Within DFT-PBEsol, FePt3Ni2 (P2/m) (+1.6% biaxial strain in the (001) plane) is found to have an average volume per atom of 13.3 Å3/atom.